Calculated properties

compound, symmetry, functional, result
Ag-Au compound AgAu5, Cm, r2SCAN, imaginary part of the dielectric constant due to interband transitions at 0.5 eV 55; imaginary part of the dielectric constant due to interband transitions at 0.75 eV 12; imaginary part of the dielectric constant due to interband transitions at 1 eV 5.1; imaginary part of the dielectric constant due to interband transitions at 1.25 eV 3.0; imaginary part of the dielectric constant due to interband transitions at 1.5 eV 2.1; imaginary part of the dielectric constant due to interband transitions at 2 eV 2.3
Ti-Nb-Zn-In compound TiNbZnIn, Pmmm, r2SCAN, magnitude of the Nb quadrupole coupling constant 29.0 MHz; highest-frequency Nb NQR line 4.72 MHz; EFG tensor eigenvalue V_zz for Zn -6.27 ×10²¹ V/m²; η_Q(Zn) 0.21; magnitude of the Zn quadrupole coupling constant 18.5 MHz; highest-frequency Zn NQR line 5.50 MHz
C8H8INO4S, P-1, r²SCAN+rVV10 shifted to the HSE06 gap, n(589 nm) at 39° from c 1.60; index of refraction at 50° to the b-axis for a wavelength of 589 nm 1.86; index of refraction at 44° to the b-axis for a wavelength of 589 nm 2.02
Mg2Ni3Ga2, R-3m, r2SCAN, real part ε_1 of the complex permittivity for 633 nm light -8.2; imaginary part of the relative permittivity at 633 nm 14
LuMnF5, C2/c, r²SCAN+U, electron effective mass m_n* (density of states) 0.59 m_e; effective conduction band density of states (300 K) 1.1e+19 per cm³; ΔE to next CB (same spin) 1.46 eV; hole density-of-states effective mass 30 m_e; effective valence band density of states (300 K) 4.1e+21 per cm³; VB1–VB2 splitting in the spin channel of the VBM 0.85 eV
Tm-Ni-In compound Tm2Ni2In, Cmmm, r2SCAN, elastic constant C44 46.9 GPa; elastic constant C55 55.4 GPa; elastic constant C66 62.8 GPa
BrClMn, C2/m, r²SCAN+U+rVV10, magnitude of the Br quadrupole coupling constant 14.2 MHz; highest-frequency Br NQR line 7.50 MHz; EFG tensor eigenvalue V_zz for Cl -2.74 ×10²¹ V/m²; η_Q(Cl) 0.27; magnitude of the Cl quadrupole coupling constant 5.42 MHz; highest-frequency Cl NQR line 2.74 MHz
yttrium palladium sulfide (Y6PdS4), Cmcm, r2SCAN, N(E_F) 0.47 per eV per atom